Simulation summary

Compound	Space group	Functional	Zero-point correction to E_g from r2SCAN phonons, excluding lattice expansion [meV]	Band gap renormalization at room temperature (fixed lattice, r2SCAN phonons) [meV]
chalcopyrite CuGaTe2	I-42d	r2SCAN's harmonic phonons	-16	-48
KMgBi	P4/nmm	r2SCAN's harmonic phonons	-50	-110